Simulation summary

r²SCAN run on wurtzite ZnO (P63mc), Ga on Zn's site next to Li on Zn's site, in its lowest form at each charge (remark: not checked against measurements) finished: lowest eigenvalue of the elastic dipole tensor in charge state 0 (positive for lattice expansion) = -3.6 eV, intermediate eigenvalue of the elastic dipole tensor in charge state 0 (positive for lattice expansion) = -3.5 eV, elastic dipole tensor, max. principal value (q = 0, > 0 for expansion) = -3.3 eV
r²SCAN run on rock-salt MgO, Ga(Mg)–B(Mg) complex, in its lowest form at each charge (remark: not checked against measurements) finished: lowest eigenvalue of the elastic dipole tensor in charge state 0 (positive for lattice expansion) = 3.2 eV, intermediate eigenvalue of the elastic dipole tensor in charge state 0 (positive for lattice expansion) = 18.0 eV, elastic dipole tensor, max. principal value (q = 0, > 0 for expansion) = 21.8 eV
HSE06 run on monoclinic HfO2 (#14), Li(i)–Ti(Hf) complex, in its lowest form at each charge (remark: not checked against measurements) finished: minimum principal component of the elastic dipole tensor, charge state +1, Fermi level at the valence band maximum (positive for expansion) = -10.6 eV, intermediate principal double-force moment of the defect (elastic dipole, positive = expansive), charge +1, Fermi level at the top of the valence band = 1.1 eV, highest elastic dipole principal value for the defect with charge +1, Fermi level at the top of the valence band (expansion positive) = 1.3 eV
DD-r2SCAN run on alpha-Al2O3 (#167), Zr(Al)–Zr(Al) complex, in its lowest form at each charge (remark: the spin is unsure; not checked against measurements) finished: lowest eigenvalue of the elastic dipole tensor in charge state 0 (positive for lattice expansion) = 29.3 eV, intermediate eigenvalue of the elastic dipole tensor in charge state 0 (positive for lattice expansion) = 45.9 eV, elastic dipole tensor, max. principal value (q = 0, > 0 for expansion) = 45.9 eV
HSE06 run on zinc-blende ZnS (#216), Va(Zn)–Cu(Zn) complex, in the lowest form on its migration path (remark: the pair may not be bound; not checked against measurements) finished: minimum principal component of the elastic dipole tensor, charge state -3, Fermi level at the valence band maximum (positive for expansion) = -3.7 eV, intermediate principal double-force moment of the defect (elastic dipole, positive = expansive), charge -3, Fermi level at the top of the valence band = -3.7 eV, highest elastic dipole principal value for the defect with charge -3, Fermi level at the top of the valence band (expansion positive) = -3.6 eV
HSE06 run on diamond cubic Si (Fd-3m), Se on Si's site next to interstitial O, in its lowest form at each charge finished: lowest eigenvalue of the elastic dipole tensor in charge state 0 (positive for lattice expansion) = 5.4 eV, intermediate eigenvalue of the elastic dipole tensor in charge state 0 (positive for lattice expansion) = 6.5 eV, elastic dipole tensor, max. principal value (q = 0, > 0 for expansion) = 15.5 eV
r²SCAN run on HfZrO4 (Pc), La on Zr's site next to Y on Hf's site, an ordered alloy, in its lowest form at each charge (remark: the pair may not be bound; not checked against measurements) finished: minimum principal component of the elastic dipole tensor, charge state -2, Fermi level at the valence band maximum (positive for expansion) = 22.1 eV, intermediate principal double-force moment of the defect (elastic dipole, positive = expansive), charge -2, Fermi level at the top of the valence band = 28.6 eV, highest elastic dipole principal value for the defect with charge -2, Fermi level at the top of the valence band (expansion positive) = 38.7 eV
r²SCAN run on hexagonal La2O3, Pd(i), in the lowest form on its migration path (remark: a rival form or path lies close; not checked against measurements) finished: minimum principal component of the elastic dipole tensor, charge state +2, Fermi level at the valence band maximum (positive for expansion) = 6.1 eV, intermediate principal double-force moment of the defect (elastic dipole, positive = expansive), charge +2, Fermi level at the top of the valence band = 10.8 eV, highest elastic dipole principal value for the defect with charge +2, Fermi level at the top of the valence band (expansion positive) = 20.0 eV
HSE06 run on rhombohedral LaAlO3 (#167), Sc(Al), in its lowest form at each charge (remark: rough, as the host's stress is far from linear; not checked against measurements) finished: lowest eigenvalue of the elastic dipole tensor in charge state 0 (positive for lattice expansion) = 14.3 eV, intermediate eigenvalue of the elastic dipole tensor in charge state 0 (positive for lattice expansion) = 16.5 eV, elastic dipole tensor, max. principal value (q = 0, > 0 for expansion) = 16.5 eV
DD-r2SCAN run on β-Si3N4, C(Si)–C(N) complex, in its lowest form at each charge (remark: not checked against measurements) finished: minimum principal component of the elastic dipole tensor, charge state -3, Fermi level at the valence band maximum (positive for expansion) = -1.9 eV, intermediate principal double-force moment of the defect (elastic dipole, positive = expansive), charge -3, Fermi level at the top of the valence band = 12.0 eV, highest elastic dipole principal value for the defect with charge -3, Fermi level at the top of the valence band (expansion positive) = 15.0 eV
HSEsol run on zircon (ZrSiO4), Y(Zr)–P(Si) complex, in its lowest form at each charge (remark: the supercell may bias an open shell's anisotropy; not checked against measurements) finished: minimum principal component of the elastic dipole tensor, charge state +1, Fermi level at the valence band maximum (positive for expansion) = 5.6 eV, intermediate principal double-force moment of the defect (elastic dipole, positive = expansive), charge +1, Fermi level at the top of the valence band = 9.9 eV, highest elastic dipole principal value for the defect with charge +1, Fermi level at the top of the valence band (expansion positive) = 12.0 eV
DD-r2SCAN run on beta-Ga2O3 (C2/m), Cl on O's site next to Fe on Ga's site, in its lowest form at each charge (remark: the supercell may bias an open shell's anisotropy; not checked against measurements) finished: minimum principal component of the elastic dipole tensor, charge state +1, Fermi level at the valence band maximum (positive for expansion) = 11.5 eV, intermediate principal double-force moment of the defect (elastic dipole, positive = expansive), charge +1, Fermi level at the top of the valence band = 13.4 eV, highest elastic dipole principal value for the defect with charge +1, Fermi level at the top of the valence band (expansion positive) = 18.5 eV